First-principles data

When LaLuPBi in R3m is calculated with rSCAN, the density of states within about 0.2 eV of the Fermi level is 0.164 states/eV per atom and the mean Fermi velocity is 5.491 10⁵ m/s. When Ta₅Nb₂ in I4/mmm (under biaxial strain of -4.5% in the (001) plane) is calculated with r2SCAN, the lattice constant a is 3.154 Å, the lattice constant c is 24.56 Å, the density is 14.82 g/cm³, the mean distance to the nearest neighbour is 2.832 Å, the shortest distance from Ta to its first shell of neighbours is 2.833 Å and the longest distance from Ta to its first shell of neighbours is 2.847 Å.